| compound | space group | theory | remark | result | observed |
|---|---|---|---|---|---|
| Au1 N1 Ti2 | No. 129 | DFT-r2SCAN | the magnetic order is undecided | largest atomic moment 0.27 μB; magnetisation 0.09 T; size of the spin polarisation at Fermi level 2 %; lead of parallel spins over the best other order 1 meV per magnetic atom | - |
| Cr1 Hf2 N4 | No. 62 | DFT-r2SCAN | the magnetic order is undecided | largest atomic moment 1.86 μB; magnetisation 0.32 T; size of the spin polarisation at Fermi level 100 %; lead of parallel spins over the best other order 0.0 meV per magnetic atom | - |
| Fe3 Ga2 | No. 12 | DFT-r2SCAN | - | largest atomic moment 2.49 μB; magnetisation 1.14 T; size of the spin polarisation at Fermi level 17 %; lead of parallel spins over the best other order 17 meV per magnetic atom | - |
| Sc1 Te6 Zn4 | No. 12 | r2SCAN+rVV10 | - | largest atomic moment 0.14 μB; magnetisation 0.00 T; lead of parallel spins over the best other order -13.9 meV per magnetic atom | - |
| Fe1 Si1 Zr1 | No. 62 | DFT-r2SCAN | - | largest atomic moment 2.35 μB; magnetisation 0.51 T; size of the spin polarisation at Fermi level 44 % | - |
| Ta2V2Sn2C3 | C2/m | DFT-r2SCAN | - | largest atomic moment 0.50 μB; magnetisation 0.00 T; size of the spin polarisation at Fermi level 0.00 %; lead of parallel spins over the best other order -14.5 meV per magnetic atom | - |
| Cr1 O6 Ti2 | No. 51 | DFT-r2SCAN | the magnetic order is undecided | largest atomic moment 1.89 μB; magnetisation 0.26 T; size of the spin polarisation at Fermi level 100 %; lead of parallel spins over the best other order 0.0 meV per magnetic atom | - |
| Co3 La4 Si3 | No. 38 | DFT-r2SCAN | the magnetic order is undecided | largest atomic moment 1.53 μB; magnetisation 0.01 T; size of the spin polarisation at Fermi level 33 %; lead of parallel spins over the best other order -2 meV per magnetic atom | - |
| Ba6Ru3O14 | P3 | DFT-r2SCAN | - | largest atomic moment 1.55 μB; magnetisation 0.00 T; size of the spin polarisation at Fermi level 100 %; lead of parallel spins over the best other order -6 meV per magnetic atom | - |
| Cs1 O6 Pt3 | No. 63 | DFT-r2SCAN | - | largest atomic moment 0.45 μB; magnetisation 0.00 T; lead of parallel spins over the best other order -4 meV per magnetic atom | - |
| Rb2V(PO4)2 | P-1 | r2SCAN+U | the magnetic order is undecided | largest atomic moment 0.83 μB; magnetisation 0.06 T; lead of parallel spins over the best other order 0.0 meV per magnetic atom | - |
| VS2 | P31m | r2SCAN+rVV10 | the magnetic order is undecided | largest atomic moment 0.99 μB; magnetisation 0.22 T; lead of parallel spins over the best other order 3 meV per magnetic atom | - |
| Hf2 Mn3 N5 | No. 166 | DFT-r2SCAN | the magnetic order is undecided | largest atomic moment 4.09 μB; magnetisation 0.00 T; size of the spin polarisation at Fermi level 0.00 % | - |
| Al7 Cr1 O12 | No. 148 | DFT-r2SCAN | - | largest atomic moment 2.39 μB; magnetisation 0.00 T; lead of parallel spins over the best other order -2 meV per magnetic atom | - |
| chromium ferrite | No. 74 | r2SCAN+U | - | largest atomic moment 3.98 μB; magnetisation 0.31 T; lead of parallel spins over the best other order -76.6 meV per magnetic atom | Fe2CrO4 (spinel, Fd-3m): saturation moment per atom 0.343 μB |
| Co2 N2 Na1 Th1 | No. 115 | DFT-r2SCAN | - | largest atomic moment 1.42 μB; magnetisation 0.00 T; size of the spin polarisation at Fermi level 0.00 %; lead of parallel spins over the best other order -15 meV per magnetic atom | - |
| Al4 Co2 Fe1 Mn1 | No. 166 | DFT-r2SCAN | - | largest atomic moment 3.23 μB; magnetisation 0.03 T; size of the spin polarisation at Fermi level 8 %; lead of parallel spins over the best other order -15 meV per magnetic atom | - |
| K3BaMn2Al2O8 | P-4 | r2SCAN+U | - | largest atomic moment 4.04 μB; magnetisation 0.00 T; lead of parallel spins over the best other order -2 meV per magnetic atom | - |
| B2 Fe1 Ni1 | No. 38 | DFT-r2SCAN | - | largest atomic moment 1.81 μB; magnetisation 0.00 T; size of the spin polarisation at Fermi level 0.00 %; lead of parallel spins over the best other order -12 meV per magnetic atom | - |
| Co2 Ge1 Ta1 | No. 139 | DFT-r2SCAN | the magnetic order is undecided | largest atomic moment 1.15 μB; magnetisation 0.00 T; size of the spin polarisation at Fermi level 0.00 %; lead of parallel spins over the best other order -5 meV per magnetic atom | - |
| GeV2F12 | P21 | r2SCAN+U+rVV10 | the magnetic order is undecided | largest atomic moment 0.73 μB; magnetisation 0.13 T; lead of parallel spins over the best other order 0.0 meV per magnetic atom | - |
| Na5Ca7Co4N12 | C2 | DFT-r2SCAN | - | largest atomic moment 1.68 μB; magnetisation 0.00 T; size of the spin polarisation at Fermi level 11 %; lead of parallel spins over the best other order -28 meV per magnetic atom | - |
| FeAlSi | Fdd2 | DFT-r2SCAN | - | largest atomic moment 1.23 μB; magnetisation 0.32 T; size of the spin polarisation at Fermi level 100 %; lead of parallel spins over the best other order 44.9 meV per magnetic atom | - |
| Br1 I1 Ti1 | No. 160 | HSE06+D3 | the magnetic order is undecided | largest atomic moment 1.57 μB; magnetisation 0.00 T; lead of parallel spins over the best other order -31 meV per magnetic atom | - |
| Al1 Fe3 Rh4 | No. 229 | DFT-r2SCAN | - | largest atomic moment 3.42 μB; magnetisation 1.45 T; size of the spin polarisation at Fermi level 72 %; lead of parallel spins over the best other order 14.6 meV per magnetic atom | - |
| nickel ferrite | No. 122 | DFT-r2SCAN | the magnetic order is undecided | largest atomic moment 3.80 μB; magnetisation 0.33 T; lead of parallel spins over the best other order -300 meV per magnetic atom | NiFe2O4 (inverse spinel, Fd-3m): ordered moment 4.73 μB (for Fe, octahedral B site, neutron diffraction); NiFe2O4 (spinel, Fd-3m): saturation magnetisation 0.34 T (293 K) |
| Nb1 Ni1 | No. 166 | DFT-r2SCAN | the magnetic order is undecided | largest atomic moment 0.52 μB; magnetisation 0.00 T; size of the spin polarisation at Fermi level 0.00 %; lead of parallel spins over the best other order -2 meV per magnetic atom | - |
| Gd1 In31 O48 | No. 148 | DFT-r2SCAN | the magnetic order is undecided | largest atomic moment 6.85 μB; magnetisation 0.08 T; lead of parallel spins over the best other order 0.0 meV per magnetic atom | - |
| In1 Ir1 Ti2 | No. 139 | DFT-r2SCAN | the magnetic order is undecided | largest atomic moment 0.52 μB; magnetisation 0.00 T; size of the spin polarisation at Fermi level 0.00 %; lead of parallel spins over the best other order -3 meV per magnetic atom | - |
| Fe4 Sb1 Sn1 | No. 189 | DFT-r2SCAN | - | largest atomic moment 2.74 μB; magnetisation 1.09 T; size of the spin polarisation at Fermi level 18 %; lead of parallel spins over the best other order 23 meV per magnetic atom | - |
| Co2 Pd3 | No. 139 | DFT-r2SCAN | - | largest atomic moment 2.23 μB; magnetisation 0.89 T; size of the spin polarisation at Fermi level 64 %; lead of parallel spins over the best other order 29 meV per magnetic atom | - |
| Sr2Ni2ScO4Cl2F | Cmcm | r2SCAN+rVV10 | - | largest atomic moment 1.59 μB; magnetisation 0.00 T; lead of parallel spins over the best other order -117 meV per magnetic atom | - |